amorphous InGaZnO4 (cooled at 3 K/ps), O atom (bonded to 1 Ga and 2 Zn at 1.83 to 1.95 Å) (the higher in coupling of 2 such), defect-free, quenched sample 2 | r2SCAN meta-GGA (remark: such values missed their lab check; a learned potential made the glass) | ¹⁷O quadrupole coupling C_Q (eQV_zz/h): 4.91 MHz | quadrupolar asymmetry parameter η_Q: 0.35
HfCp(NMe2)3 adsorbed on Si(100)-(2×1), with one OH and one H on each dimer, and every OH on the same side of the row, molecularly adsorbed at 0.85 per nm² | HSE06-D3//r2SCAN+rVV10 (remark: not checked against measurements) | E_ad (negative values indicate attraction to the surface): -1.04 eV
(0001) face of bare cobalt, ordered monolayer of the carboxylic acid C13H26O2 (R-COOH → RCOO* + ½ H2, R = dodecyl), 4.76 molecules/nm², 1 per cell | rev-vdW-DF2 (remark: not checked against measurements; uncertain by about 0.2 μB) | change in the ferromagnetic slab's spin magnetic moment on monolayer formation: 0.0 μB per molecule
SiC (P63mc), interstitial Si at the core of the basal 90° Shockley partial dislocation with Si core atoms, 4H polytype, Burgers vector 1/3⟨1-100⟩, line along ⟨11-20⟩, glide plane (0001), core structure: glide set, with the double-period reconstruction, one defect per 12.3 Å of line | HSE06 on r2SCAN geometries (remark: not checked against measurements) | Fermi level above the bulk VBM at which the defect in the bulk changes between charge states +2 and 0: 2.17 eV
entrance-channel complex of the gas-phase RhCl(CO)2 + N2H4 → Rh(NH2)2Cl(CO)2 oxidative addition, spin multiplicity 1 | PW6B95-D3(BJ)//ωB97X-D3(BJ) (remark: not checked against measurements) | relative enthalpy ΔH at 298 K (isolated reactants taken as zero): -152.2 kJ/mol
pair of bare Ru(0001) and, as its reference, amorphous SiO2 with 4.1 OH/nm², initial uptake of (2,4-dimethylpentadienyl)(ethylcyclopentadienyl)ruthenium after the inhibitor trimethoxy(propyl)silane (100 Pa; a full layer wherever it stays), precursor supplied at 10 Pa | transition-state theory on r2SCAN+rVV10 (no better than guessing on published processes) (remark: this method missed its lab check on sticking probabilities; first steps on ideal surfaces, not a film's selectivity; one patch of a glass that a learned potential made; the slab has a lower form; this approach missed its lab check on selectivity; uptake on Ru(0001) may be too high; uptake on SiO2 is rough) | log10 of the Ru(0001)/SiO2 uptake rate ratio at 250 °C: -7.7 | log10 of the Ru(0001)/SiO2 uptake rate ratio at 350 °C: -7.4
gas-phase ion-pair formation e⁻ + MoO2(NMe2)2 → MoO(NMe2)2⁺ + O⁻ + e⁻ | r2SCAN-D4//ωB97X-D3(BJ) (remark: not checked against measurements) | thermodynamic threshold (T = 0 K): 11.49 eV
ZnO (P63mc), As substituting for O at an IDB*-type inversion domain boundary on (10-10), defect charge of -1 | HSE06 on r2SCAN geometries (remark: not checked against measurements) | segregation energy at the site closest to the fault plane (negative = bound): 0.096 eV | E_seg at the most stable site near the fault, negative for binding: -0.022 eV
bare copper(111), reaction [C5HF6O2]* + Ru(tmm)(CO)3 → [C5HF6O2]Ru(tmm)(CO)2* + CO (Ru(tmm)(CO)3 = tricarbonyl(trimethylenemethane)ruthenium) at a full inhibitor layer of hexafluoroacetylacetone (enol) (bound by Hhfac → C5HO2F6* + ½ H2; 2.7 per nm²), 1.48 nm² surface unit cell | r2SCAN+rVV10 (remark: not checked against measurements) | final-state energy with products adsorbed, relative to reactants at infinite separation: 1.59 eV
polar Pca2₁ phase of ZrO2 with 3.12 cat.% Sr and compensating vacancies on 1.56% of O sites, (001) film, +1% epitaxial strain, one Zr31SrO63 SQS supercell | r2SCAN meta-GGA (remark: not checked against measurements) | average clamped static dielectric constant: 27.4 | static dielectric constant perpendicular to the film plane at constant strain: 29.6 | direction-averaged optical permittivity: 4.96 | ε_a at fixed strain (static, long axis): 22.8 | static relative permittivity ε_r along the b axis at constant strain: 29.7 | static dielectric constant along the polar c axis at fixed strain: 29.6
one Pd atom on substrate-free monolayer 1H-MoSe2 with a Mo-centred vacancy including three of its first-shell Se atoms (cut from the top face) | r2SCAN+rVV10 (remark: this method missed its lab check) | E_ads at the most favorable site, referenced to the isolated atom, positive for binding: 5.01 eV | penetration transition-state energy vs. free atom: -4.44 eV | E_f at the lowest-energy site (μ_Pd = bulk Pd): -0.57 eV | transition-state energy of through-layer migration, bulk palladium as reference: 0.00 eV | energy at the most stable site relative to an adatom on the pristine sheet: -2.52 eV | energy difference between the penetration transition state and an adatom on the pristine sheet, positive if the transition state is higher: -1.95 eV
non-crystalline In-Ga oxide of metal composition In:Ga = 1:5, O atom (neighbours Ga at 1.88 Å (which has 4 O), Ga at 1.92 Å (4 O), Ga at 1.96 Å (4 O); 1.71 Å from the defect) at an O vacancy (charge +1; the missing O was bonded to 3 Ga; nearest metals Ga at 1.8 Å, Ga at 1.8 Å, Ga at 2.1 Å, Ga at 3.6 Å and Ga at 3.7 Å) | LAK on r2SCAN geometries (remark: a learned potential made the glass; this form is never the stable one in HSE06) | s-orbital spin population in the atom's PAW sphere: 0.010 electrons | α minus β p-electron population in the atom's PAW sphere: 0.047 electrons
gas-phase dissociative electron attachment e⁻ + InMe2(StBu) → InMe(StBu) + CH3⁻ | ωB97M-V//ωB97X-D3(BJ) (remark: not checked against measurements) | thermodynamic threshold (T = 0 K): 2.65 eV
CH3CH2CH(a) → CH3CH2C(a) + H(a) on the Si-terminated (112) face of the tetragonal polymorph of MoSi2 | optB88-vdW//rev-vdW-DF2 (remark: not checked against measurements) | surface reaction energy ΔE, each adsorbate in its own cell: -0.35 eV
Al (Fm-3m), Se_Al at the (111) intrinsic stacking fault | r2SCAN (VASP) | selenium Bader net charge at the nearest site to the fault plane: -1.5 e | distance from Se on the site closest to the fault plane to its nearest Al neighbor: 2.777 Å | off-center displacement of Se at the site closest to the fault plane: 0.15 Å | QTAIM charge of Se at a site remote from the fault: -1.5 e | d_min(Se–Al) far from the fault: 2.854 Å | Se off-site displacement (far from the fault plane): 0.01 Å
bare ruthenium(0001), reaction Hf(NEtMe)4 → Hf(NEtMe)3* + NEtMe* (Hf(NEtMe)4 = tetrakis(ethylmethylamido)hafnium) at a full inhibitor layer of butanal (bound by butanal → C4H7O* + ½ H2; 3.8 per nm²), less one molecule per cell,, 1.57 nm² surface unit cell | r2SCAN+rVV10 | Bader charge of the reacting Ru atom at the transition state: 0.21 e | Bader charge of the reacting Hf atom at the transition state: 2.46 e | Bader charge of the reacting N atom at the transition state: -1.08 e
free-standing (101) slab of polar orthorhombic (Pca21) Hf0.5Zr0.5O2 with 8 cation layers, P ∥ c, alt. Hf/Zr planes, Cl⁻ ads. on (+) face, H⁺ ads. on (−) face, 1 each per 37 Å² | HSE06 on r2SCAN+rVV10 geometries (remark: not checked against measurements; sensitive to the arrangement of H) | vacuum level offset ΔE_vac (positive polar face minus negative polar face): 1.46 eV | ionisation energy change ΔIE from the bare film (bulk band-edge reference, two-face average): 0.09 eV
monoclinic ZrO2 (P21/c), Nb on Zr's site, in its lowest form at each charge | r2SCAN meta-GGA (remark: not checked against measurements) | relaxation volume for q = -1, E_F at the VBM: 2.0 Å^3 | relaxation volume in charge state -1 with the Fermi level at the conduction band minimum: 1.9 Å^3
SrNi2Sb2 (I4/mmm) | r2SCAN meta-GGA | unit-cell edge length a: 4.431 Å | lattice parameter c: 10.831 Å
an isolated pair of neutral Ga and Ir atoms, lowest electronic state found, head-on collision, by centre-of-mass energy | scalar-relativistic MP2 (remark: not checked against measurements; lacks spin-orbit coupling, which matters here) | internuclear separation at closest approach for E = 1 eV: 1.754 Å | internuclear separation at closest approach for E = 3 eV: 1.690 Å | internuclear separation at closest approach for E = 10 eV: 1.553 Å | internuclear separation at closest approach for E = 30 eV: 1.366 Å | internuclear separation at closest approach for E = 100 eV: 1.121 Å
WC (P-6m2), freestanding 0.73-nm-thick (11-20)-oriented thin film, conduction along [0001] at 300 K, 5 atomic planes thick | PBEsol + non-self-consistent spin-orbit coupling on rescaled r2SCAN geometries (remark: not checked against measurements; functionals differ widely on its moments) | conductance per unit width in the ballistic limit: 5.59 G₀/nm | ballistic conductance per unit cross-sectional area: 0.597 ×10¹⁵ S/m² | ballistic conductance per area normalized to the bulk value: 2.50 | conductivity normalised by its bulk value at the same constant τ: 1.70
CH3CHCH2N(CH3)CH3* → CH3N(CH3)CH2CHCH2* + H* on Ni/Si-terminated NiSi(111) | rev-vdW-DF2 (remark: this method missed its lab check) | energy barrier for the surface reaction from the adsorbed initial state: 1.69 eV
Rh (Fm-3m), freestanding 2.28-nm-thick (100)-oriented thin film, 12 monolayers, 300 K, transport along [011], projected onto atomic spheres | r2SCAN meta-GGA | fraction of the ballistic conductance carried by layer 1 from the top: 9.5 % | fraction of the ballistic conductance carried by layer 2 from the top: 8.7 % | fraction of the ballistic conductance carried by layer 3 from the top: 7.4 % | fraction of the ballistic conductance carried by layer 4 from the top: 8.3 % | fraction of the ballistic conductance carried by layer 5 from the top: 8.3 % | fraction of the ballistic conductance carried by layer 6 from the top: 7.8 %
Al_i in CDO (SiCOH), CH3/Si = 2/3, in charge state +1, E_F = (E_VBM + E_CBM)/2, averaged over the most favourable site per cell | HSE06 on r2SCAN geometries (remark: not checked against measurements; the glass is a bond-switching model) | incorporation energy relative to an isolated Al atom: -2.80 eV